Simulation summary

formula; case; theory; remark; result
gas-phase reaction Mo(C6H6)(CO)3 → Mo(CO)3 + C6H6; -; PBE0-D3(BJ); -; "Mo-C bond distance to the departing ligand in the reactant complex 2.339 Å; overall Wiberg-Mayer bond order between the leaving ligand and the rest of the complex 1.47; Σq_Bader over the atoms of the leaving ligand, reactant state -0.20 e; electronic bond dissociation energy without fragment relaxation 283 kJ/mol"
an adlayer of CN on Si-terminated NbSi2(10-12); 1.53 nm² cell; RPBE//rev-vdW-DF2; "not checked against measurements; the surface itself rearranges; may be far too high, as forms that rebuild the surface were set aside"; ΔEf per adsorbate at θ = 12.4 nm⁻² (ref. CH₄(g), NH₃(g), H₂(g)) 3.05 eV
H-saturated Si(100)-2×1 (two H per dimer, one on each Si); "band of the antisymmetric C-H stretch of CH2 bonded to C and Si (mixed with the antisymmetric C-H stretch of CH2 bonded to two C; one mode per cell) at the reacting site after the step Si-H* + Si(nPr)(OMe)3 → Si-Si(nPr)(OMe)2* + MeOH, cell area 1.2 nm²"; GGA-PBEsol; the product may have lower forms; harm. freq. 2983 1/cm
rock salt ZnO with Sr on 4.17% of the cation sites; stress-free, one quasi-random Zn46Sr2O48 cell; r2SCAN+rVV10; not checked against measurements; a-axis lattice constant 4.296 Å
Ga in place of one Al atom 1.1 Å below the Al-terminated Al3Ta(110) surface; -; BEEF-vdW on rescaled rev-vdW-DF2 geometries; the same calculation in rev-vdW-DF2 missed its lab check on pure metals; "formation energy of substitutional Ga at the Al site relative to GaH₃(g) − 3/2 H₂(g) and Al(s) -1.27 eV; segregation energy ΔE_seg referenced to a like site 4.0 Å beneath the surface (negative values favour this site) -0.04 eV"
V adatom on a free-standing 1T-HfS₂ monolayer containing a single top-layer S vacancy; at its adsorption site for approach from above; r2SCAN+rVV10; this method missed its lab check; Δz from the sheet mid-plane (positive upward) 2.20 Å
amorphous Si3N4 with 4.3 NH2 and 4.3 NH per nm²; "reaction [C4H11N]* + MoCl5 → [C4H11N]·MoCl5 at a full inhibitor layer of butylamine (bound by BuNH2 → C4H11N*; 1.7 per nm²), 1.16 nm² cell, gas at 10 Pa"; transition-state theory on optB88-vdW//r2SCAN+rVV10; "not checked against measurements; an unconfirmed saddle; its edge-sharing tetrahedra may be unusually reactive; one patch of a glass that a learned potential made; the slab has a lower form; with estimated vibrations"; log10 of the surface reaction rate constant relative to the adsorbed state, k in s⁻¹, T = 400 °C 3.7
zinc blende GeSi; Ge-site P adjacent to Si-site P, an ordered alloy, charge 0, atom: P with 3 Si at 2.24 to 2.26 Å, part of the defect; r2SCAN ΔSCF; "such values missed their lab check, which had only other elements; one k-point can split like atoms by about 0.3 eV"; "P 2p core-level shift with respect to P_Ge in the +1 charge state -1.65 eV; initial-state component of the P 2p XPS chemical shift, referenced to phosphorus substituting for germanium in the +1 charge state -1.64 eV; final-state screening term in ΔEB(P 2p) relative to P_Ge(q = +1) -0.01 eV"